We ran DFT-r2SCAN on the Na_i defect in hexagonal lanthanum(III) oxide (remark: this charge state isn't settled) and found that its Na–O nearest-neighbour bond length for charge 0 is 2.37 Å.
We ran DD-RSH-CAM on Na on Hf's site in monoclinic HfO2 (P21/c) and found that its Na–O nearest-neighbour bond length for charge -3 is 2.18 Å and its off-center displacement of Na (charge state -3) is 0.06 Å.
We ran DD-RSH-CAM on the Na_Al defect in magnesium aluminium oxide spinel (No. 227) and found that its Na–O nearest-neighbour bond length for charge +2 is 2.09 Å, its off-center displacement of Na (charge state +2) is 0.00 Å, its Na–O nearest-neighbour bond length for charge 0 is 2.15 Å, its off-center displacement of Na (charge state 0) is 0.00 Å, its Na–O nearest-neighbour bond length for charge -1 is 2.14 Å and its off-center displacement of Na (charge state -1) is 0.06 Å.
When the Na_Hf defect in hafnium zirconate (HfZrO4) (No. 2) (alloy with ordered site occupancies) is calculated with DFT-r2SCAN (remark: this charge state isn't settled), the Na–O nearest-neighbour bond length for charge +1 is 2.05 Å, the off-center displacement of Na (charge state +1) is 0.68 Å, the Na–O nearest-neighbour bond length for charge -1 is 2.20 Å, the off-center displacement of Na (charge state -1) is 0.16 Å, the Na–O nearest-neighbour bond length for charge -2 is 2.20 Å and the off-center displacement of Na (charge state -2) is 0.06 Å.